Formula; Symmetry; System; Theory; Result; expt.
AgRe₈Te₈Se₈Cl₃₁; No. 1; -; HSE06+D3; density 4.90 g/cm^3; -
VWSn; No. 129; -; DFT (r2SCAN); "density 10.40 g/cm^3; atomisation energy per atom 5.20 eV/atom; total density of states (TDOS) at EF 0.546 per eV per atom"; -
ordered Sc₀.₂Ga₀.₈N; No. 160; -; DFT (r2SCAN); "density 5.64 g/cm^3; decomposition energy ΔEd (compound minus competing phases) 87 meV per atom; atomisation energy per atom 4.78 eV/atom"; -
KNbO₂; No. 194; -; DFT (r2SCAN); "density 5.34 g/cm^3; decomposition energy ΔEd (compound minus competing phases) 64 meV per atom; atomisation energy per atom 5.52 eV/atom"; -
BiHf₁₇Sn₆O₄₈; No. 3; -; DFT (r2SCAN); "density 8.88 g/cm^3; decomposition energy ΔEd (compound minus competing phases) 43 meV per atom; atomisation energy per atom 6.86 eV/atom"; -
NaCaSb; No. 216; -; DFT (r2SCAN); "density 3.08 g/cm^3; decomposition energy ΔEd (compound minus competing phases) 6 meV per atom; atomisation energy per atom 2.86 eV/atom"; -
Ga₁₆Al₁₅Si₂As₃₁; No. 160; -; r2SCANh; density 4.46 g/cm^3; -
Zr₃TaN₄; No. 221; -; DFT-PBEsol; "density 9.28 g/cm^3; decomposition energy ΔEd (compound minus competing phases) 83 meV per atom; total density of states (TDOS) at EF 0.35 per eV per atom"; -
Ti₂Fe₄GeSi; No. 123; -; DFT-PBEsol; "density 7.65 g/cm^3; decomposition energy ΔEd (compound minus competing phases) 2 meV per atom"; -
ScHfO₃F; No. 14; -; DFT (r2SCAN); "density 7.01 g/cm^3; decomposition energy ΔEd (compound minus competing phases) 2 meV per atom; atomisation energy per atom 7.24 eV/atom"; -
NaScBi; No. 139; -; r2SCAN+rVV10; "density 5.35 g/cm^3; decomposition energy ΔEd (compound minus competing phases) 105 meV per atom; atomisation energy per atom 3.17 eV/atom; total density of states (TDOS) at EF 0.41 per eV per atom"; -
K₃NaZn₁₂O₁₄; No. 6; -; r2SCAN+rVV10; "density 4.94 g/cm^3; decomposition energy ΔEd (compound minus competing phases) 58 meV per atom; atomisation energy per atom 3.71 eV/atom"; -
CoCuAl2; P4/mmm; -; DFT (r2SCAN); "density 6.03 g/cm^3; decomposition energy ΔEd (compound minus competing phases) -9 meV per atom; atomisation energy per atom 4.35 eV/atom; total density of states (TDOS) at EF 0.24 per eV per atom"; -
Rb₄ScHf₂SnSbO₁₂; No. 156; -; DFT-PBEsol; "density 6.64 g/cm^3; decomposition energy ΔEd (compound minus competing phases) 22 meV per atom"; -
Cu₄Hf₃O₈; No. 166; -; DFT (r2SCAN); "density 7.32 g/cm^3; decomposition energy ΔEd (compound minus competing phases) 196 meV per atom; atomisation energy per atom 6.13 eV/atom"; -
Cs₂HgSe₂; No. 55; -; r2SCAN+rVV10; "density 5.19 g/cm^3; decomposition energy ΔEd (compound minus competing phases) -37 meV per atom; atomisation energy per atom 2.59 eV/atom"; -
Tl₂OsO₆; No. 136; -; DFT (r2SCAN); "density 9.53 g/cm^3; decomposition energy ΔEd (compound minus competing phases) 75 meV per atom; atomisation energy per atom 4.14 eV/atom; total density of states (TDOS) at EF 0.18 per eV per atom"; -
BaAuC4; Pmma; no spin; r2SCAN+rVV10; "density 6.55 g/cm^3; atomisation energy per atom 6.43 eV/atom; total density of states (TDOS) at EF 0.254 per eV per atom"; -
CsNi₄Rh₄Zn₂As₄; No. 123; -; r2SCAN+rVV10; "density 8.09 g/cm^3; decomposition energy ΔEd (compound minus competing phases) 99 meV per atom; atomisation energy per atom 4.34 eV/atom; total density of states (TDOS) at EF 0.43 per eV per atom"; -
Zr₂W₃Os; No. 166; -; DFT (r2SCAN); "density 14.17 g/cm^3; atomisation energy per atom 7.46 eV/atom; total density of states (TDOS) at EF 0.65 per eV per atom"; -
MgGa₂₆N₂₇; No. 216; -; DFT (r2SCAN); "density 5.96 g/cm^3; decomposition energy ΔEd (compound minus competing phases) 35 meV per atom; atomisation energy per atom 4.42 eV/atom; total density of states (TDOS) at EF 0.19 per eV per atom"; -
ZrCo (zirconium cobalt); No. 63; -; r2SCAN+rVV10; "density 7.69 g/cm^3; decomposition energy ΔEd (compound minus competing phases) 106 meV per atom; atomisation energy per atom 5.69 eV/atom; total density of states (TDOS) at EF 0.69 per eV per atom"; ZrCo (Pm-3m): density 7.7 g/cm³
BaThO3; Pnma; -; r2SCAN+rVV10; "density 7.66 g/cm^3; decomposition energy ΔEd (compound minus competing phases) 16 meV per atom; atomisation energy per atom 7.10 eV/atom"; BaThO3 (cubic perovskite, Pm-3m): density 7.63 g/cm³ (theoretical density)
Ti₈Ge₁₆O₄₇Se; No. 1; -; hybrid DFT (HSE06); density 4.21 g/cm^3; -